Computed values

Calculations on Ba4Br6O2 in P63mc with r2SCAN+rVV10 yield a calculated E_gap of 4.57 eV.
With HSE06, we obtain for α-cadmium(II) chromate a calculated E_gap of 3.50 eV.
With G0W0 with spin-orbit coupling, we obtain for ordered SiI0.5Br0.5 in P3m1 a calculated E_gap of 1.93 eV.
Calculations on AgIn2AsSe2 in R3m with HSE06 yield a calculated E_gap of 0.00 eV.
With HSE06, we obtain for BiLiO5Pb3 in Cm a calculated E_gap of 3.08 eV.
With r2SCAN, we obtain for DyN2W in P63/mmc (remark: 4f levels left out) a calculated E_gap of 0.00 eV.
With HSE06, we obtain for chalcopyrite BCuSe2 a calculated E_gap of 2.36 eV.
With HSE06, we obtain for BaY2Si3O10 in P21/m a calculated E_gap of 6.67 eV.
With HSE06, we obtain for LiCu5Be(BF4)F12 in P1 a calculated E_gap of 4.08 eV.
With HSE06, we obtain for BeCN2 in Pc a calculated E_gap of 3.03 eV.
Calculations on La2PbSe4 in I-42d with DD-r2SCANH with spin-orbit coupling yield a calculated E_gap of 2.32 eV. Measurements on La2PbSe4 (I-43d) find a band gap of 1.26 eV (p-type).
With r2SCAN, we obtain for CaCO3 in P21/m a calculated E_gap of 5.01 eV.
Calculations on tetragonal Na2S4SnZn with r2SCAN+rVV10 yield a calculated E_gap of 2.48 eV. Experiment gives Na2S4SnZn (I-4) a band gap of 3.1 eV (tetragonal).
With r2SCAN, we obtain for CaMg2NiIn2 in Cmcm a calculated E_gap of 0.00 eV.
With HSE06, we obtain for ordered Cs0.5Rb0.5Br3 in R-3m a calculated E_gap of 3.11 eV.
With HSE06, we obtain for AgCl6CsSi2 in Fm-3m a calculated E_gap of 0.00 eV.